Simulation summary

## Cs3LuSc2O6 [Pna2_1, no. 33], temperature: 300
Boltzmann equation in r2SCAN results
average lattice thermal conductivity at room temperature (r2SCAN): 0.86 W/(m·K)
lowest principal lattice thermal conductivity at room temperature from the phonon Boltzmann equation with r2SCAN force constants: 0.75 W/(m·K)
highest-to-lowest directional ratio of lattice thermal conductivity κl at room temperature obtained by solving the BTE with r2SCAN force constants: 1.29
mean phonon Γ/ω at room temperature (r2SCAN BTE): 7.4 %
fraction of the phonon thermal conductivity carried by interband tunneling at room temperature (r2SCAN BTE): 58 %

## LaFe3O6 [C2/m, no. 12], transition: Néel
r2SCAN+U fit to orders results
Weiss constant from a fit to ordered spin states: 55 K
magnon bandwidth from energy mapping: 15 meV
spin-wave speed c from a spin model fitted to the energies of magnetic orderings: 0.8 km/s

## GaSbO3 [Pc, no. 7]
r2SCAN results
formation energy from the elements: -1.69 eV per atom

## MnBe2Al2 [P-1, no. 2]
r2SCAN results
formation energy from the elements: 0.09 eV per atom

## KMgBO3 [P2_13, no. 198]
r2SCAN, quasi-harmonic to first order results
r2SCAN-calculated average linear thermal expansivity at room temperature: 17.1 ppm/K
mean linear CTE (300–1000 K, r2SCAN): 19.0 ppm/K
average Grüneisen parameter at room temperature (r2SCAN): 1.41
constant-volume thermal pressure coefficient at room temperature from the r2SCAN functional: 3.04 MPa/K

## ZnBe2I4Br2 [P4_2/m, no. 84]
r2SCAN+rVV10 results
crystal density: 4.32 g/cm3
energy above the lowest-energy combination of other phases: 8 meV/atom
E_coh: 2.84 eV per atom

## sulvanite-type Cu3TaTe4, temperature: 300, bands: hse06, carriers: electrons, doping: 19
strained cells' stresses (r2SCAN) results
AMSET input longitudinal modulus: 65 GPa

## PbInSeBr [R3m, no. 160]
r2SCAN with spin-orbit coupling results
αR (CBM, r2SCAN): 1.60 eV Å
proportion of conduction band edge spin polarization along one axis, r2SCAN meta-GGA: 50 %
overall single-axis fraction of the CBM spin texture (r2SCAN): 50 %
valence-band-edge valley splitting calculated with r²SCAN: 0.000 meV

## Cu3PSe3S [Pmn2_1, no. 31]
r2SCAN results
formation energy from the elements: -0.25 eV per atom

## SnClF [Pnma, no. 62]
rev-vdW-DF2 results
crystal density: 4.28 g/cm3
energy above the lowest-energy combination of other phases: -9 meV/atom

## Zn2TiO4 [P4122]
r2SCAN results
crystal density: 5.34 g/cm3
energy above the lowest-energy combination of other phases: 12 meV/atom
E_coh: 5.07 eV per atom
experiment: Zn2TiO4 (spinel, Fd-3m): density 5.295 g/cm³ (X-ray density)

## SbOBr [C2/m, no. 12]
r2SCAN+D4 results
crystal density: 4.91 g/cm3
energy above the lowest-energy combination of other phases: 15 meV/atom